First-principles data

According to HISS, InPtY<sub>2</sub> (110) (#123) (7.5 Å film) (remark: doubtful: it includes the strain energy of another functional's geometry) has a surface energy of 1.06 J m-2.